First-principles data

crystal & space group & theory & magnetic polarization J [T] & spin polarization P at the Fermi energy [%] \\
\hline
TiSbS$_3$ & Pnma & r2SCAN+rVV10 & 0.11 & 99 \\
CeCu6O8Cl & Fm-3m & DFT (r2SCAN) & 0.059 & 97 \\